DFT results

At the DD-PBE0 on HSE06 geometries level, the point defect W_i in GaAs (charge +2, spin 1, about C3v symmetry, nucleus: As with 4 Ga at 2.46 to 2.55 Å and 1 W at 2.85 Å, 2.85 Å from the atom with the most spin, mean of 3 alike) shows a quadrupole coupling eQVzz/h of ⁷⁵As of 59.8 MHz and a net spin on the atom (in its Voronoi cell) of 0.027 electrons.